According to DFT-r2SCAN, the (021) surface of AlPO4 in Pnma has a surface energy of 0.8 J/m². At the DFT-r2SCAN level, CaSc$_{2}$O$_{4}$(310) surface in No. 59 shows a surface energy of 1.1 J/m². At the DFT-PBEsol level, the (201) surface of Nb8Mn12Be3Zn in P2/m (no spin) shows a surface energy of 3.2 J/m². At the r²SCAN+rVV10 level, CNCl(310) surface in No. 59 shows a surface energy of 0.1 J/m². According to r²SCAN+rVV10, Cs$_{6}$CdBr$_{6}$Cl$_{2}$(210) surface in No. 225 has a surface energy of 0.2 J/m². According to DFT-r2SCAN, the (110) surface of Th2HfO6 in Pbcn has a surface energy of 1.3 J/m². According to DFT-r2SCAN, Y$_{2}$CrZrO$_{6}$(100) surface in No. 14 has a surface energy of 1.2 J/m². According to DFT-r2SCAN, TiGeO$_{3}$(0001) surface in No. 148 has a surface energy of 0.0 J/m². At the DFT-r2SCAN level, Fe$_{4}$Pt$_{3}$Ga(101) surface in No. 139 shows a surface energy of 1.8 J/m². At the r²SCAN+rVV10 level, the (201) surface of Mg$_{2}$(BO$_{3}$)(OH) in No. 33 shows a surface energy of 1.3 J/m². At the DFT-r2SCAN level, LiAlH$_{4}$(110) surface in No. 18 shows a surface energy of 0.5 J/m². At the r²SCAN+rVV10 level, Al$_{2}$GeS(110) surface in No. 122 shows a surface energy of 0.9 J/m². At the DFT-r2SCAN level, Ca$_{3}$SiO$_{5}$(21-32) surface in No. 186 (remark: perhaps lowered by a distortion) shows a surface energy of 1.4 J/m². According to DFT-r2SCAN, ZrNb$_{3}$Fe$_{8}$(10-10) surface in No. 164 has a surface energy of 2.6 J/m². At the DFT-r2SCAN level, V$_{2}$P(001) surface in No. 62 shows a surface energy of 2.3 J/m². According to DFT-r2SCAN, W$_{3}$Al(210) surface in No. 223 has a surface energy of 3.2 J/m². At the r²SCAN+rVV10 level, the (110) surface of rock-salt SnTe in Fm-3m shows a surface energy of 0.4 J/m². At the r²SCAN+rVV10 level, the (111) surface of GaSe in P21/c shows a surface energy of 0.4 J/m². According to r²SCAN+rVV10, monoclinic N$_{2}$O$_{4}$(20-1) surface in No. 14 has a surface energy of 0.1 J/m². According to DFT-r2SCAN, the (0001) surface of Al6MoO12 in R-3 has a surface energy of 1.2 J/m². At the DFT-r2SCAN level, the (111) surface of ScAgSn in F-43m shows a surface energy of 1.3 J/m². At the DFT-r2SCAN level, the (105) surface of Sn4Ge in Imma shows a surface energy of 0.8 J/m². At the DFT-PBEsol level, W$_{2}$MnB$_{4}$(001) surface in No. 71 shows a surface energy of 2.4 J/m². At the r²SCAN+D4 level, S(0001) surface in No. 152 shows a surface energy of 0.4 J/m².